DFT results

We ran PBEsol on r2SCAN+rVV10 geometries on a T-phase (P42/nmc) ZrO$_2$ (100) film with 8 layers of metal ions and vacuum on both sides (indexed with a = 3.6 Å, b = 3.6 Å, c = 5.2 Å, no adsorbates) (remark: not checked against measurements; the film left that phase as it relaxed, and what it became depends on the search) and found that its surface excess energy per unit area relative to the parent crystal, averaged over both sides is 1.193 J/m^2, its energy measured from that of the bulk P21/c monoclinic structure is 427.0 meV per cation and its absolute difference in E$_{vac}$ between the top and bottom surfaces is 0.00 eV. When an O atom (bonded to 2 In and 2 Zn; 3.56 Å from the defect) at an O vacancy holding two H (charge +2; as one H on metal and a hydroxyl; the missing O was bonded to 2 In and 1 Ga; nearest metals In at 2.1 Å, In at 2.4 Å, Ga at 2.4 Å, Ga at 3.2 Å and Zn at 3.5 Å) in amorphous mixed oxide of indium, gallium and zinc in the atomic proportions 3:1:2 is calculated with r²SCAN (remark: not checked against measurements; a learned potential made the glass; without the cell's charged background, about 0.2 eV higher per unit of positive charge; with the core hole its sign may differ), the initial-state oxygen 1s core-electron binding energy minus its mean value in the film without defects is 0.12 eV and the initial-state O 1s core-level binding energy shift relative to the same atom in the defect-free structure is 0.10 eV. When the reaction [C4H9S]* + Hf(OtBu)4 → OtBu* + [C4H9S]Hf(OtBu)3 (Hf(OtBu)4 = tetrakis(tert-butoxo)hafnium) at a full inhibitor layer of butanethiol (bound by BuSH + OH* → C4H9S* + H2O; 3.3 per nm²), less one molecule per cell, on amorphous HfO$_2$ film surface with an areal OH density of 6.7/nm² (A = 1.19 nm² per cell) is calculated with r2SCAN+rVV10 (remark: not checked against measurements; in the adsorbed product the ligand only bridges to the surface; one patch of a glass that a learned potential made), the energy change of reaction from isolated reactants to adsorbed products is -0.06 eV. We ran r2SCAN ΔSCF on r2SCAN+rVV10 geometries on a surface O atom (bonded to 2 Ga, and to Si of the adsorbate; 0.4 Å below the adsorbate-free surface's top heavy atom) beside reacted SiMe3Cl (split into C3H9Si (on O) and Cl (on Zn)) on clean surface of InGaZnO$_4$ in the amorphous phase (at a coverage of 0.86/nm²) (remark: its lab check passed, but had no case like this; one small patch, and a learned potential made the glass; other products may be lower) and found that its O 1s core-level binding energy (CLBE, from the surface's pre-adsorption vacuum level, aligned to one measured peak) is 538.01 eV, its binding energy offset of the oxygen 1s photoemission peak from the substrate's own peak is 1.97 eV, its initial-state O 1s chemical shift referenced to the substrate signal is 1.37 eV and its final-state term of ΔE$_B$(O 1s) relative to the substrate peak is 0.60 eV. When interstitial O in amorphous In-Ga oxide (In:Ga = 1:2) (at a site where it rests at charge 0 as a peroxide ion, with O bonded to Ga at 1.83 Å, In at 2.26 Å, and O bonded to In at 2.14 Å, In at 2.45 Å, Fermi level at the conduction band minimum, against ½O2) is calculated with DD-PBE0 (remark: a learned potential made the glass; not checked against measurements, and a related check on crystals missed; one site in one model; includes a lasting rearrangement of the glass), the formation energy of the defect in the -2 charge state is -2.26 eV. When the reaction Ru(C2H5)* + O* → Ru(C2H4)* + OH* on Ru(10-11) is calculated with rev-vdW-DF2 (remark: this method puts whole depositions too far uphill), the ΔE$_{rxn}$ (species adsorbed separately) is 0.27 eV. When a regular Ga-O bond near the interface of amorphous Al2O3 on amorphous InGa3Zn2O8 (0.9 Å into the amorphous InGa3Zn2O8 from interface 2, total charge 0, reaction: Ga-O + H2 → Ga-H + H-O) is calculated with HSE06 (remark: one path at one site in one model; not checked against measurements), the forward reaction barrier is 0.95 eV, the barrier height for the reverse reaction is 0.42 eV and the reaction energy (negative = exothermic) is 0.53 eV. We ran LC-ωPBE-D3(BJ)/SMD//B3LYP-D4 on the aqueous-phase reaction of F⁻ with Ge(SiH$_3$)(OH)$_2$-H (SiGe cluster model) that breaks the Ge-H bond (3 additional explicit water molecules, 1 M etchant, associative mechanism) (remark: this method missed its lab check; ωB97M-V's barriers for Ge and SiGe are far above those from measured etch rates) and found that its effective activation Gibbs energy at 25 °C (maximum rise above the lowest preceding minimum, reactants included) is 143.9 kJ mol⁻¹ and its lg(k/s⁻¹) per bond from Eyring theory at 25 °C and c(etchant) = 1 mol/L is -12.4. When the reaction Al* + en(g) → Al(en)* (en = ethylenediamine) at a top Al atom (originally bonded to 5 F) on α-AlF$_3$(01$\bar{1}$2) (CN = 5 site) (surface area of 1.92 nm² per cell) is calculated with r2SCAN+rVV10 (remark: not checked against measurements), the energy change on ligand uptake is -3.35 eV. When P on Al's site in α-Al2O3 [R-3c] (charge -3, spin 1/2, about C1 symmetry, nucleus: Al with 6 O at 1.83 to 1.98 Å, 4.49 Å from the atom with the most spin) is calculated with r2SCAN on HSE06 geometries (remark: this charge is never the stable one; the isotropic part lacks core polarization), the isotropic hyperfine parameter a for ²⁷Al is 20.9 MHz and the axial part b of the aluminum-27 hyperfine interaction (A∥ = A$_{iso}$ + 2b) is 1.25 MHz. We ran ωB97M-V//ωB97X-D3(BJ) on the gas-phase dissociation Ga(NHMe)3⁻ → Ga(NHMe)2⁻ + NHMe (remark: not checked against measurements; the ion is at best metastable) and found that its 0 K dissociation energy is 1.67 eV. When a substitutional As impurity at the O site in monoclinic Ga$_2$O$_3$ (O site, CN = 3 (Ga), d$_{avg}$ = 1.87 Å, M = 1 μB (q = +2), 0 μB (q = +1), metastable at q = +2) is calculated with DD-r2SCAN (remark: one charge is never the lowest (negative U); the host also self-traps holes; such values missed their lab check), the PL FWHM (0 K, hole capture, initial charge +1) is 0.48 eV.